## ZnSc3Ru2 (P4/mmm)
r2SCAN meta-GGA results
ΔE_f: -0.6 eV atom⁻¹

## TiPtS₂Se₂ (P3m1, No. 156)
DFT-LDA results
density of states within about 0.2 eV of the Fermi energy: 0.295 states/eV per atom

## Ag₂SiS₃ (Cmc2₁, No. 36)
DFT (PBEsol) results
ΔE_f: -0.4 eV atom⁻¹

## Ba₄GeP (P4/mmm, No. 123)
PET-MAD-S 1.6 (machine-learned potential) results
ΔE_f: -0.9 eV atom⁻¹